Formula & System & Functional & Remark & Result \\
\hline
aqueous [Bi(C2H3O2)(H2O)6]²⁺ & dodecahedral, singlet, ligand bound by 2 carboxyl O; ligand, in any protonation state: acetate & ωB97M-V/SMD//B3LYP-D4 with no outer waters & - & lowest bismuth–carboxyl oxygen Wiberg bond order 0.26; highest Wiberg bond index for coordination of the ligand's carboxyl oxygen to bismuth 0.32; lowest Bi–H2O bond order (Wiberg) 0.17; max. WBI(Bi–OH2) 0.25 \\
a-InGaZnO4 at a low density of 5.53 g/cm³ & Ga atom (bonded to 5 O; 3.72 Å from the defect) at an O vacancy (charge 0; the missing O was bonded to 1 In and 2 Ga; nearest metals Ga at 1.6 Å, In at 1.7 Å, Ga at 2.5 Å, Zn at 3.0 Å and Ga at 3.5 Å) & HSE06 on r2SCAN geometries & such values missed their lab check; a learned potential made the glass & C_Q(⁷¹Ga) -19.5 MHz \\
OH-terminated amorphous TiO2 (4.1 OH nm⁻²) & reaction C3H9Si* + H2 → C3H10Si + H* at a full inhibitor layer of (dimethylamino)trimethylsilane (bound by SiMe3(NMe2) + H* → SiC3H9* + C2H7N; 3.4 per nm²), 1.46 nm² cell & HSE06-D3(BJ)//r2SCAN+rVV10 & r2SCAN+rVV10 missed its lab check on layers' densities and losses; one patch of a glass that a learned potential made & activation energy from the adsorbed state 2.21 eV; apparent activation energy relative to the separated reactants 2.11 eV; energy of the adsorbed products relative to the separated reactants 0.63 eV; reaction energy to the fully separated products, referenced to the separated reactants 1.11 eV; reaction energy for desorption of the gaseous product 0.48 eV \\
F-terminated Si(100)-(2×1) (one F per dimer atom) & N atom (bonded to 2 C and Si, and to Si of the surface) of intact adsorbed SiMe3(NMe2), coverage 0.85 per nm² & r2SCAN on r2SCAN+rVV10 geometries & - & ground-state Bader charge of N -1.56 e; Bader charge of N with the core hole (hole charge included) -1.36 e; adsorbate's uptake of Bader electrons in response to core ionisation (overstates the charge transfer) 0.20 \\